When a neutral Br vacancy in PtAsBr (P42/mmc) is calculated with DFT-r2SCAN, the change in total supercell magnetisation on introducing a vacancy is 0.00 Bohr magnetons.
When a (102)-oriented orthorhombic Ni4Pb3Sn surface (Pmmn) (spin polarization neglected) is calculated with DFT-r2SCAN, the surface energy is 0.97 J/m².
We ran RPBE on a (112)-oriented tetragonal Fe3Co4Al surface (P4/mmm) and found that its surface energy is 2.11 J/m².
When a (0001)-oriented hexagonal Hf3ZnC2 surface (P6_3/mmc) is calculated with DFT-r2SCAN, the E_ads(O) from r2SCAN is -3.829 eV.
We ran DFT-r2SCAN on Ca23Hf4GeO32 (Cm) and found that its calculated electronic band gap is 3.32 eV.
When hexagonal GST-225 is calculated with vdW-DF-cx, the formation enthalpy is -0.11 eV atom⁻¹. Experiment gives Ge2Sb2Te5 (P-3m1) a formation enthalpy of -96.16 kJ/mol (layered tetradymite-like, 298 K, silver-saturated, extrapolated from 455-505 K, EMF of galvanic cells).
When interstitial hydrogen (H(i)) in monoclinic TaMoC (C2/m) is calculated with DFT-r2SCAN (remark: in a cell of 12 atoms), the binding energy of a single interstitial H atom is 0.00 eV and the V(host + one H atom) − V(host) is 2.4 Å3.
When ilmenite-type calcium tin oxide is calculated with DD-r2SCANH with spin-orbit coupling, the bandgap difference (lowest direct − fundamental, DD-r2SCANH) is 0.27 eV.
When trigonal ScHfN (P3m1) is calculated with DFT-r2SCAN, the shear modulus is 73 GPa and the modulus of elasticity in tension is 186 GPa.
We ran DFT-r2SCAN on hexagonal Zr3Nb2Ge3 (P6_3/mcm) (face: (0 0 1), rich: Ge) and found that its surface energy of the most stable (001) termination in the Ge-rich limit is 1.57 J/m² and its WF of the (001) termination with the lowest surface energy at the Ge-rich chemical potential limit is 3.92 eV.
We ran DFT-HSE06 on monoclinic Tl2HgCl8 (C2/m) and found that its calculated electronic band gap is 2.61 eV.
We ran DFT-r2SCAN on Sr2V3O9 (Cc) and found that its K_0 is 90 GPa.
We ran DFT-r2SCAN on a (103)-oriented tetragonal Li2BaTe2 surface (I4/mmm) and found that its ionization energy is 4.53 eV.
We ran DFT-r2SCAN on a (130)-oriented orthorhombic Nb4C2P surface (Cmcm) and found that its work function is 3.94 eV.
We ran DFT-HSE06 on orthorhombic Cd2SnGeN4 (Pmn2_1) and found that its net magnetization is 0.00 μB/atom.
We ran r2SCAN+rVV10 on a (110)-oriented orthorhombic ThNbGe2 surface (Pnma) and found that its work function is 3.76 eV.